First-principles data

AuHgPb8 (C222), on the lattice of AuHgSn8 by AM05 (remark: doubtful) => N(E_F) 0.283 states/eV per atom